| Crystal | Space group | Case | Theory | Remark | Energy of the pair relative to the two isolated defects [eV] |
|---|---|---|---|---|---|
| La6Ag6BiSb5 | #150 | middle impurity pair | PBEsol | - | -0.015 |
| Zn8BS9 | #160 | two widely spaced dopants | HSE06 | doubtful: it includes the strain energy of another functional's geometry | -0.258 |
| Zr3Ti5PN7 | C2 | far pair | r2SCAN | doubtful: the reference from which the result counts may be unsound | -0.420 |
| ScAg3As2O7N | P1 | middle pair | optPBE-vdW | doubtful: it includes the strain energy of another functional's geometry | -0.586 |
| Pd6Bi5AsSb2 | #1 | middle impurity pair | HSE06 | doubtful: it includes the strain energy of another functional's geometry | -0.201 |
| Pb6SbSnS8 | #1 | middle impurity pair | WC | doubtful: it includes the strain energy of another functional's geometry | -0.021 |
| Ca2In4O7N | #1 | middle impurity pair | PBE0 | doubtful: it includes the strain energy of another functional's geometry | 0.064 |
| Si15Cl | #8 | two widely spaced dopants | r2SCAN | doubtful: it includes the strain energy of another functional's geometry | -1.730 |
| Au4MgIn7 | Amm2 | middle pair | TM | doubtful: it includes the strain energy of another functional's geometry | 0.039 |
| AuAs2OF11 | #1 | middle impurity pair | HSE06+D3(BJ) | doubtful: it includes the strain energy of another functional's geometry | -0.124 |
| Ga8Al4As2BiSb9 | #8 | two widely spaced dopants | HSE06 | doubtful: it includes the strain energy of another functional's geometry | -0.061 |
| Ru8PtRh3 | P-1 | middle pair | MACE-MPA-0 (machine-learned potential) | - | -0.012 |
| InGa7AsP7 | Pmm2 | close pair | r2SCAN | doubtful: the cells may differ in a second way, such as a distortion that only some of them made, so their differences needn't come from the stated change | -0.002 |
| K8Au2TeCl5 | #42 | dopants close together | r2SCAN | - | -2.016 |
| Ca3Ta3WN7Cl | #160 | two widely spaced dopants | HSE06 | doubtful: it includes the strain energy of another functional's geometry | -0.226 |
| Li17CoO18 | R3m | far pair | r²SCAN+rVV10 | doubtful: the cells may differ in a second way, such as a distortion that only some of them made, so their differences needn't come from the stated change | -3.911 |
| Y6Li2Cu10Sn3Ge9 | #3 | two widely spaced dopants | PET-OMat-S (machine-learned potential) | - | -0.062 |
| Ti4Ag2Al9Fe | #8 | two widely spaced dopants | r2SCAN | doubtful | 0.400 |
| Ta2W4PS9Se2 | #1 | two widely spaced dopants | MACE-MPA-0 (machine-learned potential) | doubtful: it includes the strain energy of another functional's geometry | -0.040 |
| Ag9PdCu6 | #12 | two widely spaced dopants | MACE-MPA-0 (machine-learned potential) | - | 0.000 |
| K9Ba9Sb8Te | R3m | close pair | PET-OMAD-S (machine-learned potential) | - | 0.208 |
| Ba12Sr3P2Te13 | #42 | dopants close together | r2SCAN | doubtful: the cells may be in different spin or electronic states, so their differences needn't come from the stated change | -0.237 |
| CdIn5Al2Sb8 | C2 | close pair | r2SCAN | doubtful | 0.085 |
| Sr3Ca15Bi2Te16 | #1 | dopants close together | PBEsol | doubtful | -0.652 |
| Co7ReFe8 | Cmmm | middle pair | PBEsol | doubtful | -0.054 |
| SnPd7Te8 | #156 | dopants close together | PBEsol | doubtful | -0.100 |
| Li5PbNb2O8 | #3 | middle impurity pair | HISS | doubtful: it includes the strain energy of another functional's geometry | -0.149 |
| CaNb11Au4 | #71 | dopants close together | r²SCAN+SOC | doubtful: it includes the strain energy of another functional's geometry | -0.435 |
| Ti9Ta2Pd16 | Fmm2 | far pair | EAM (force field) | - | 0.040 |
| Ga11GeSe6S6 | #157 | dopants close together | rVV10 | doubtful: the reference from which the result counts may be unsound | -0.932 |
| Sc7SnO12 | #1 | dopants close together | LDA | doubtful: it includes the strain energy of another functional's geometry | -1.008 |
| ScTa5Nb10C8 | #156 | middle impurity pair | r²SCAN+SOC | doubtful: it includes the strain energy of another functional's geometry | 0.045 |